First-principles data

rev-vdW-DF2 run on SiHMe3 adsorbed on bare Ru(0001), coverage 0.99 per nm², intact (remark: at best metastable, as a reacted form is lower in r2SCAN+rVV10) finished: shortest bond from adsorbate H to surface Ru = 2.02 Å
rev-vdW-DF2 run on H/RuAl(100) (adatom, Al-terminated surface, preadsorbed F at 13.0 nm⁻²), 1.07 nm² cell (remark: the surface itself rearranges) finished: shortest bond from adsorbate H to surface Ru = 1.63 Å